| compound | system | functional | remark | E_mix (reference: SnGeSe2 and SnGeTe2 sheets of the same type) [meV/atom] |
|---|---|---|---|---|
| SnGeTeSe | ultrathin sheet | r2SCAN | doubtful: it includes the strain energy of another functional's geometry | 10.56 |
| Sn2Ge2TeSe3 | sheet | PBE | - | 26.27 |